Computed values

F atom adsorbed on Rh(111) at a F precoverage of 9.9 nm⁻², simulation cell of 1.01 nm² in the surface plane / RPBE//rev-vdW-DF2 (remark: the same calculation in rev-vdW-DF2 missed its lab check on clean surfaces) / adsorption energy (negative if bound): -2.38 eV / change in adsorption energy from the clean surface (positive if weaker): 0.84 eV
N2H4/GaN(0001) with NH2 and NH3 on the top-layer Ga atoms in a 3:1 ratio, 0.95 intact molecules per nm² / ωB97M-V//r2SCAN+rVV10 (remark: not checked against measurements; the slab has an unscreened polarization field) / adsorption energy (negative if bound): -0.41 eV
CF2 adsorbed on a fluorinated α-Al2O3(0001) surface bearing 5.1 terminal F/nm² and 5.1 bridging F/nm², 0.73 intact molecules per nm² / RPBE-D3//r2SCAN+rVV10 (remark: not checked against measurements) / adsorption energy (negative if bound): -0.80 eV
SiHCl3 adsorbed on Ru/Si-terminated CsCl-type RuSi(110) precovered with 7.2 Cl per nm², 0.97 nm² cell / RPBE//rev-vdW-DF2 (remark: the same calculation in rev-vdW-DF2 missed its lab check on clean surfaces) / adsorption energy (negative if bound): 0.25 eV